Simulation summary

| compound | space group | measured | method | remark | heat of formation [eV per atom] |
|---|---|---|---|---|---|
| CrFe2S4 | P-1 | - | PBEsol | doubtful | -0.6 |
| Pb3Ni2O5 | Cmmm | - | r2SCAN | - | -1.0 |
| Lu4PdPtN4 | Cmmm | - | PET-OMat-S (machine-learned potential) | - | -1.5 |
| SrCd2N2 | P-3m1 | - | LDA | doubtful: it includes the strain energy of another functional's geometry | -0.2 |
| Hg2Cd5S4Se3 | R3m | - | r2SCAN | - | -0.6 |
| PdTeBr | C2/m | - | LDA | doubtful: it includes the strain energy of another functional's geometry | -0.5 |
| Ca2N | R-3m | - | optB88-vdW | doubtful: it includes the strain energy of another functional's geometry | -0.9 |
| ZrTa3Si2 | Fmm2 | - | MACE-MPA-0 (machine-learned potential) | - | -0.6 |
| ordered Sn0.5Ge1.5C3 | I-4m2 | - | MS1 | - | 0.9 |
| theta-Al2Cu | I4/mcm | formation enthalpy -9.75 kcal/mol (298 K) | WC | doubtful: it includes the strain energy of another functional's geometry | -0.2 |
| TiNi5 | P63/mmc | - | HSE06 | doubtful: it includes the strain energy of another functional's geometry | 0.0 |
| CaAu2Se2 | P-3m1 | - | vdW-DF3-opt1 | doubtful: it includes the strain energy of another functional's geometry | -0.6 |